- AuCu2GaMg4 (R-3m): PBEsol (remark: without LO-TO splitting) highest-frequency Γ mode without LO–TO splitting 267 1/cm
- VNi (P4/mmm): HISS (remark: without LO-TO splitting) highest-frequency Γ mode without LO–TO splitting 309 1/cm
- CoFe2Ge (P4/mmm): HSE06 (remark: doubtful; without LO-TO splitting) highest-frequency Γ mode without LO–TO splitting 273 1/cm
- BiAs7O12 (P1): SevenNet-l3i5+D3(BJ) (machine-learned potential) (remark: without LO-TO splitting) highest-frequency Γ mode without LO–TO splitting 741 1/cm
- O6PdSr2Zr (Fm-3m): PBEsol (remark: without LO-TO splitting) highest-frequency Γ mode without LO–TO splitting 813 1/cm
- carbon diselenide (P4_2/mnm), at p = 1.5 GPa: rVV10 (remark: without LO-TO splitting) highest-frequency Γ mode without LO–TO splitting 1237 1/cm
- FeLuSi (I4/mmm): PET-OMat-S (machine-learned potential) (remark: without LO-TO splitting) highest-frequency Γ mode without LO–TO splitting 378 1/cm
- MnNbPd6 (P4/mmm): PBEsol (remark: without LO-TO splitting) highest-frequency Γ mode without LO–TO splitting 218 1/cm
- PuS (Pm-3m): vdW-DF2 (remark: without LO-TO splitting) highest-frequency Γ mode without LO–TO splitting 127 1/cm
- ordered Sr0.5Ca1.5IrAgN (Fmmm): PBEsol (remark: without LO-TO splitting) highest-frequency Γ mode without LO–TO splitting 919 1/cm
- cooperite (platinum(II) sulfide), (001)-plane biaxial strain: +1.5%, cell clamped out of plane: r²SCAN (remark: without LO-TO splitting) highest-frequency Γ mode without LO–TO splitting 456 1/cm
- PtSe6Sn2 (C2/m): rev-vdW-DF2 (remark: without LO-TO splitting) highest-frequency Γ mode without LO–TO splitting 225 1/cm
- CCl3F3Si (C2/m), at 3 GPa: r2SCAN+D3(BJ) (remark: without LO-TO splitting) highest-frequency Γ mode without LO–TO splitting 1217 1/cm
- BiNa2Te4Y (P2/m): MACE-MPA-0 (machine-learned potential) (remark: without LO-TO splitting) highest-frequency Γ mode without LO–TO splitting 167 1/cm
- CoNi8Pd4 (C2/m): EAM (force field) (remark: without LO-TO splitting) highest-frequency Γ mode without LO–TO splitting 268 1/cm
- AlIn6La8Tl (Fmm2): PET-MAD-S 1.6 (machine-learned potential) (remark: without LO-TO splitting) highest-frequency Γ mode without LO–TO splitting 228 1/cm
- CMn2Sb (P6_3/mmc): PBEsol (remark: without LO-TO splitting) highest-frequency Γ mode without LO–TO splitting 590 1/cm
- neptunium monophosphide (P-6m2): PBEsol (remark: without LO-TO splitting) highest-frequency Γ mode without LO–TO splitting 279 1/cm
- LiRhSnTi (F-43m): HSE06 (remark: without LO-TO splitting) highest-frequency Γ mode without LO–TO splitting 424 1/cm
- HgSnSTe (P4/mmm): PET-MAD-S 1.6 (machine-learned potential) (remark: without LO-TO splitting) highest-frequency Γ mode without LO–TO splitting 162 1/cm
- KNa2P (R3m): PBEsol (remark: without LO-TO splitting) highest-frequency Γ mode without LO–TO splitting 234 1/cm
- Ag4Zn3 (I4/mmm): PBEsol (remark: without LO-TO splitting) highest-frequency Γ mode without LO–TO splitting 176 1/cm
- I6Rb2Se (Fm-3m): PBEsol (remark: without LO-TO splitting) highest-frequency Γ mode without LO–TO splitting 187 1/cm
- Al4CuLa2Pd3 (P-4m2): PET-OMAD-S (machine-learned potential) (remark: without LO-TO splitting) highest-frequency Γ mode without LO–TO splitting 291 1/cm